Simulation summary

r²SCAN+U run on BiMnO3 in P21/c finished: atomic volume = 12.3 A^3/atom
r2SCAN meta-GGA run on rhombohedral TiMn2C2 in R-3m finished: atomic volume = 10.2 A^3/atom
r2SCAN meta-GGA run on orthorhombic SrZnGa2S5 in Pna2_1 finished: atomic volume = 23.1 A^3/atom
r2SCAN meta-GGA run on orthorhombic ScNi4Si3 in Amm2 finished: atomic volume = 12.5 A^3/atom
r2SCAN meta-GGA run on Ta6Mn23 in Fm-3m finished: atomic volume = 14.0 A^3/atom
r²SCAN+U run on orthorhombic ZrTiVO6 in Ama2 finished: atomic volume = 11.1 A^3/atom
r2SCAN meta-GGA run on orthorhombic LaMgSi2 in Cmcm finished: atomic volume = 21.6 A^3/atom
r²SCAN+rVV10 run on CeScCdH7 in P1 finished: atomic volume = 9.9 A^3/atom